We ran DFT (r2SCAN) on a Zn atom (bonded to 4 O; 2.88 Å from the defect) at an O vacancy (charge +2; the missing O was bonded to 2 In and 2 Zn; nearest metals In at 2.2 Å, Zn at 2.3 Å, Zn at 2.5 Å, In at 2.7 Å and Zn at 2.9 Å) in a-InZnO (In:Zn = 1:1) (remark: not checked against measurements; a learned potential made the glass; includes a lasting rearrangement of the glass; without the cell's charged background, about 0.2 eV higher per unit of positive charge; with the core hole its sign may differ) and found that its initial-state Zn 1s binding-energy shift (relative to its element's mean in the defect-free film) is -0.34 eV and its initial-state Zn 1s binding-energy shift (relative to the same atom without the defect) is 0.08 eV.
When the removal of one surface atom as CCl4(g) on H-covered 4H-SiC(000-1) face (H:C = 1:1 in the top layer) after 9.2 H per nm² are replaced by Cl (simulation cell with a 0.98 nm² cross-section parallel to the surface) is calculated with RPBE//r²SCAN+rVV10 (remark: not checked against measurements; a rebuilt layer, which a real surface needn't reach; an upper bound; on the hexagonally stacked one of this polytype's two terraces), the removal energy (at the easiest site found, with any ligands taken from the surface) is 8.32 eV.
When WF6 on a GaN(10-10) slab terminated by one OH per top Ga atom and one H per top N atom (coverage 1.01 per nm², reacted: WOF6 (with O from the surface, on Ga)) is calculated with rev-vdW-DF2//r²SCAN+rVV10 (remark: not checked against measurements; other products may be lower), the reactive adsorption energy from the gas (negative if exothermic) is -1.09 eV.
We ran PBEsol on HSE06 geometries on an interstitial titanium atom in Ge (at the measured lattice, charge +2, spin 1, about C3v symmetry, nucleus: Ti with 10 Ge at 2.57 to 2.93 Å, part of the defect and with the most spin) (remark: transition-metal guests' couplings missed their lab check; the orbital term is left out, and may be large) and found that its axial ⁴⁷Ti hyperfine coupling b (A∥ = a + 2b) is 1.88 MHz.
We ran hybrid DFT (HSE06) on an O vacancy with added 2 H near the interface of amorphous La2O3 on amorphous SiO2 (0.5 Å into the amorphous La2O3 from interface 1) (remark: one site in one model; its depth differs with its charge) and found that its net spin moment (charge state 0) is 0.00 μB.
We ran DFT (r2SCAN) on a Zn atom (bonded to 4 O; to 5 O without the defect; 2.54 Å from the defect) at an O vacancy (charge 0; the missing O was bonded to 1 Ga and 3 Zn; nearest metals Ga at 1.4 Å, Zn at 1.7 Å, Zn at 1.8 Å, Zn at 2.5 Å and Zn at 3.5 Å) in amorphous In-Ga-Zn oxide (In:Ga:Zn = 1:3:6) (remark: such values missed their lab check; a learned potential made the glass) and found that its quadrupole coupling C_Q of ⁶⁷Zn is 13.8 MHz and its field-gradient asymmetry η is 0.43.
When bond scission in SiHCl3* giving SiHCl2* + Cl* on Si-terminated tetragonal WSi2(112) after adsorption of an additional 14.5 Si atoms nm⁻² (1.24 nm² of surface per periodic cell) is calculated with harmonic transition-state theory on rev-vdW-DF2 (remark: this method missed its lab check on clean surfaces' barriers; the surface itself rearranges; an adsorbed state may be short-lived; the search may have missed a lower arrangement of the layer; the saddle is mainly another motion than the bond's breaking), the log10 of the backward rate constant in s⁻¹ (300 °C, per site at unit coverages) is -3.1.
When oxygen vacancy in amorphous Ga–Zn–O (Ga:Zn = 5:1) (sample-averaged) is calculated with HISS + transition-state theory with r²SCAN prefactors (remark: a learned potential made the glass; not checked against measurements), the log10 of the defect's diffusivity in cm²/s (charge +2, at 100 °C) is -25.5, the log10 of the defect's diffusivity in cm²/s (charge +2, at 200 °C) is -20.3, the log10 of the defect's diffusivity in cm²/s (charge +2, at 300 °C) is -16.9 and the log10 of the defect's diffusivity in cm²/s (charge +2, at 400 °C) is -14.5.
We ran HSE06 ΔSCF on r²SCAN+rVV10 geometries on a surface Ta atom (bonded to 5 O, and to O of the adsorbate; 3.7 Å below the adsorbate-free surface's top heavy atom) beside intact adsorbed acetic acid on a-Ta2O5 (4.7 OH/nm²) (0.79 nm⁻² coverage) (remark: its lab check passed, but had no case like this; one small patch, and a learned potential made the glass; the surface is metastable, as it has a lower form; at best metastable, as a reacted form is lower; less sure for a transition metal in a compound) and found that its core-level Ta 4f7/2 binding-energy shift (relative to the substrate's own line) is -0.17 eV.
When the reaction HI* → H* + I* on Ru(0001) precovered with 6.9 Cl per nm² (1.02 nm² cell) is calculated with rev-vdW-DF2 (remark: not checked against measurements), the reaction energy (each species adsorbed separately) is -1.24 eV.
We ran hybrid DFT (HSE06) on an iridium substitutional on tungsten in monoclinic WO3 (P2_1/c) and found that its emission width at 300 K (electron capture at charge 0) is 0.63 eV.
When a Mn atom (in C7H9Mn; bonded to 5 C, and to 2 O of the surface) of the adsorbed product of the step O-H* + Mn(EtCp)2 → O-Mn(EtCp)* + EtCpH on α-cristobalite SiO2(101) with 4.9 Q³ silanols/nm² (0.61 nm⁻² coverage) is calculated with r²SCAN ΔSCF on r²SCAN+rVV10 geometries (remark: not checked against measurements; the free molecule's spin state is unsure; the product may have lower forms; less sure, as electrons probably drifted into a level that the hole pulls down; about the mean of a spin-split line; less sure for a transition metal in a compound), the core-level Mn 2p3/2 binding-energy shift (relative to Mn bonded to 8 C in gaseous Mn(MeCp)(CO)3) is 0.03 eV and the final-state (screening) part of the Mn 2p3/2 shift (relative to Mn bonded to 8 C in gaseous Mn(MeCp)(CO)3) is 0.97 eV.